C$_{10}$H$_8$I$_2$N$_2$Pt (C2/c, no. 15), P = 1.5 GPa by DFT-LDA (remark: doubtful) -> m$_h$* (harmonic average over directions) 2.489 m_0
B5P2AsSb2 (P1), P1 order with 56% unlike pairs by DFT-LDA -> m$_h$* (harmonic average over directions) 0.284 m_0
BaPd$_2$S$_4$ (P2$_1$/m, no. 11), +0.8% biaxial strain parallel to (001) by DFT (PBEsol) -> m$_h$* (harmonic average over directions) 1.150 m_0, strain energy 0.554 meV/atom, direction-averaged in-plane stress σ$_{ip}$ (positive for tension) 0.561 GPa
TaOBr$_2$I (C2/m, no. 12) by r²SCAN+D3(BJ) -> m$_h$* (harmonic average over directions) 2.083 m_0
3R-AgScO$_2$ by mTASK -> m$_h$* (harmonic average over directions) 0.748 m_0
CO$_2$ (P4$_2$/mnm, no. 136), P = 2 GPa by r²SCAN+D3(BJ) (remark: doubtful: two programs disagree under rVV10) -> m$_h$* (harmonic average over directions) 2.418 m_0
Sr$_2$ZrTiO$_6$ (P2$_1$/c, no. 14), at the lattice parameters of Sr$_2$ZrSnO$_6$ by r2SCAN meta-GGA (remark: doubtful) -> m$_h$* (harmonic average over directions) 2.288 m_0
orthorhombic Bi$_2$Se$_3$ by DFT (PBEsol) (remark: doubtful) -> m$_h$* (harmonic average over directions) 0.312 m_0; vs lab value: Bi2Se3 (R-3m): hole mass = 0.25 m_e (cyclotron mass, B perpendicular to c)
SrAu$_2$GeS$_2$Se$_2$ (P2$_1$2$_1$2, no. 18) by DFT (PBEsol) -> m$_h$* (harmonic average over directions) 0.469 m_0
Lu$_2$CrAlO$_6$ (P4/mmm, no. 123) by AM05 (remark: not the ground state) -> m$_h$* (harmonic average over directions) 1.377 m_0, highest spin magnetic moment among all atomic sites 2.612 μB
GeIBr2 (C2/m), at 2 GPa by GLLB-SC -> m$_h$* (harmonic average over directions) 1.988 m_0
C12H8AgN5Se3 (C2, no. 5) by r²SCAN+D3(BJ) -> m$_h$* (harmonic average over directions) 0.628 m_0